According to r2SCAN+rVV10, triclinic C24H42As2Cl2Pt (space group P-1) has a second-order elastic constant C45 of 0.8 GPa, a second-order elastic constant C46 of 0.7 GPa and a second-order elastic constant C56 of -0.8 GPa.
At the r2SCAN shifted to the HSE06 gap level, hexagonal IrRuLaBa3O9 (space group P63mc) shows an ordinary-ray index of refraction at a wavelength of 589 nm of 1.61 and an index of refraction along c at a wavelength of 589 nm of 1.77.
At the r2SCAN+U shifted to the HSE06 gap level, Ca2TaVO6 (space group P-1) shows a zero-frequency electronic refractive index of 2.08, a high-frequency dielectric constant ε∞ of 4.34, a refractive index at 589 nm of 2.14, a zero-frequency electronic birefringence Δn(0) of 0.043, a birefringence at a wavelength of 589 nm of 0.051 and a photon energy hν at the 1 per micron onset of direct absorption of 4.21 eV.
According to r²SCAN, cubic SnInZn4 (space group F-43m) (remark: elastically unstable) has a calculated density of 7.44 g cm⁻³.